Calculations on a neutral arsenic monovacancy (next to 2 Ga and 2 In) in InGa2Al3As6 (space group Pmm2) (relative to the pure elements, supercell of 24 atoms) with PBEsol yield a defect formation energy of 2.43 eV.